Simulation summary

| Crystal | Symmetry | Theory | Remark | Energy of formation [eV/atom] |
|---|---|---|---|---|
| half-Heusler ErPtSb | - | r²SCAN | - | -1.3 |
| fergusonite yttrium orthoniobate | - | GGA-PBEsol | - | -3.3 |
| tetragonal InPdTiZr | P4mm | MACE-MPA-0 (machine-learned potential) | - | -0.4 |
| monoclinic F8MgY2 | C2/m | HSE | - | -4.1 |
| monoclinic BiO4Y | P2/c | GGA-PBEsol | - | -2.1 |
| trigonal Ni2P2Zr | P-3m1 | HSE | doubtful: it includes the strain energy of another functional's geometry | -1.0 |
| tetragonal Cu3Mg2Sc | P4/mmm | GGA-PBEsol | - | -0.1 |
| IrAgCu2Al4 | Cmm2 | r²SCAN | - | -0.3 |
| monoclinic Br5ClPb2Sr | Cm | r²SCAN | - | -1.7 |
| monoclinic C4Nb2TaW | Cm | BLYP | - | -0.3 |
| orthorhombic AlGa3N2Sb2 | Cmm2 | r²SCAN-L | - | -0.1 |
| rhombohedral Mg3Se2Te2Zn | R3m | rSCAN | doubtful: it includes the strain energy of another functional's geometry | -1.1 |